First-principles data

Q: What does DFT-r2SCAN give for Al₃PAs₂ (#156) (remark: without LO-TO splitting)?
A: The highest zone-center phonon is 434 cm⁻¹.

Q: What does DFT-PBEsol give for a (001)-oriented film of ZnPt (about 7 Å thick)?
A: The work function is 4.98 eV.